DFT results

A (110) slab of enargite AsCu3S4 was studied in r2SCAN+rVV10, where its surface energy per unit area equals 0.43 J m⁻².
Within r2SCAN+rVV10, a (110) slab of Ba2GeO6Ti (Pm-3m) is found to have a surface energy per unit area of 1.44 J m⁻².
A (20-1) slab of Tl(OH)F2·H2O (Cm) was studied in r2SCAN+rVV10, where its surface energy per unit area equals 0.51 J m⁻².
Within r²SCAN, the (100) surface of TbFeSi2 (P21/m) is found to have a surface energy per unit area of 1.54 J m⁻².
Within r2SCAN+rVV10, the (011) surface of Na4TiTeSe3 (P21) is found to have a surface energy per unit area of 0.37 J m⁻².
Within r2SCAN+rVV10, a (11-23) slab of GeTe5Zn4 (P3m1) (remark: perhaps lowered by a distortion) is found to have a surface energy per unit area of 0.52 J m⁻².
The (10-11) surface of Er3PdCu (R3) was studied in r²SCAN, where its surface energy per unit area equals 1.13 J m⁻².
Within r²SCAN, the (01-15) surface of Hf5Al2C3 (R-3m) is found to have a surface energy per unit area of 2.18 J m⁻².
Within r2SCAN+U, a (101) slab of orthorhombic tungsten dioxide is found to have a surface energy per unit area of 1.67 J m⁻².
A (101) slab of Co2SnTeTi2 (I-42d) (without spin polarization) was studied in r²SCAN, where its surface energy per unit area equals 1.92 J m⁻².
Within r²SCAN, a (001) slab of CrGe6In14S28 (P-1) is found to have a surface energy per unit area of 0.24 J m⁻².
Within r²SCAN, a (112) slab of Al2AsP (P-4m2) is found to have a surface energy per unit area of 0.94 J m⁻².
A (001) slab of orthorhombic bismuth niobate was studied in r²SCAN, where its surface energy per unit area equals 0.80 J m⁻².
A (110) slab of Ba3F48P8Sn (Cm) was studied in r2SCAN+rVV10, where its surface energy per unit area equals 0.18 J m⁻².
The (21-30) surface of SrNi2In3 (P6/mmm) (no spin) was studied in r²SCAN, where its surface energy per unit area equals 0.92 J m⁻².
Within r2SCAN+rVV10, a (100) slab of vanadium dioxyfluoride (VO2F) (Cc) (remark: may be polar) is found to have a surface energy per unit area of 0.61 J m⁻².